AgCdCuSe4Si (Pc), temperature: 300 by r2SCAN → r2SCAN-BTE phonon thermal conductivity at 300 K, maximised over all directions 1.15 W m-1 K-1, isotope-pure κph at T = 300 K, averaged over directions (BTE, r2SCAN) 1.07 W m-1 K-1, r2SCAN BTE 4ph share of heat-carrying phonon scattering at T = 300 K 22.1 %, thermal-conductivity-weighted median phonon mean free path at 300 K from r2SCAN BTE calculations 78.9 nm, κL along a at 300 K (BTE, r2SCAN) 1.09 W m-1 K-1, κ_lat,b (300 K, BTE, r2SCAN) 0.96 W m-1 K-1
CoSb2O4 (P42/mbc) by r2SCAN → average volume per atom 15.4 Å3/atom
magnesium zinc selenide (MgZn3Se4) (P-43m), (110)-oriented surface by r2SCAN → surface energy σ 0.45 J m-2
magnesium manganese telluride (MgMnTe2) (I-42d), temperature: 300 by Boltzmann equation in the hybrid HSE06 (remark: without scattering by spins) → HSE06 lattice thermal conductivity κ_lat at 300 K, averaged over x, y and z 12.06 W m-1 K-1, smallest principal value of the HSE06 BTE lattice thermal conductivity tensor at 300 K 11.81 W m-1 K-1, max-to-min anisotropy ratio of the phonon thermal conductivity at 300 K from HSE06 BTE calculations 1.03
scandium ruthenium silicide (Sc3RuSi3) (C2/m) by r2SCAN → enthalpy of formation -0.91 eV atom⁻¹
PSbSnZn (Cc) by optB86b-vdW → calculated electronic band gap 0.10 eV
GeInTe3(0001) slab (P-31m) by r2SCAN+rVV10 → surface energy σ 0.14 J m-2
HfTa2 (P63/mmc) by r2SCAN → calculated electronic band gap 0.00 eV
calcium lanthanum copper oxide (CaLa2Cu2O6) (I4/mmm) by r2SCAN+U → calculated electronic band gap 1.38 eV
Ac3Pt7Cu2 intermetallic (R-3m) by r2SCAN → ρ 15.43 g/cc, decomposition energy ΔEd (compound minus competing phases) 24 meV per atom, atomisation energy per atom 5.76 eV atom⁻¹, electronic DOS g(EF) 0.47 per eV per atom
Sr(IO3)2·H2O (P2_1/c) by r2SCAN0, of the electrons alone, at long wavelengths → birefringence δ 0.057, refractive index n 1.692
zirconium gallium carbide (Zr4GaC2) (Cmcm) by r2SCAN → bulk elastic modulus 159 GPa
As4S3Se3 (P2_1/m) by DD-r2SCANH with spin-orbit coupling → excess of the smallest direct bandgap over the fundamental bandgap at the DD-r2SCANH level 0.03 eV
Mn4GaAl5 intermetallic (C2/m) by r2SCAN → calculated electronic band gap 0.00 eV
GeInO2 (R3m) by r2SCAN → relative spread of the superconducting gap over the Fermi surface (r2SCAN, with any SOC correction) 51 %, defect-free London length λL calculated with r2SCAN, including the spin-orbit correction if any 76 nm, intrinsic coherence length ξ0 (r²SCAN, SOC-corrected where applicable) 34 nm, electron–phonon coupling constant times mean square phonon energy (r2SCAN, including any spin–orbit correction) 163 meV², ω_log (r2SCAN, with any SOC correction) 5.0 meV
magnesium cadmium tin phosphide (MgCdSn2P4) (I-4) by the Bethe-Salpeter equation for an X-ray absorption spectrum (on r2SCAN's bands) → BSE absorption cross-section at the first P K-edge peak 0.25 Mb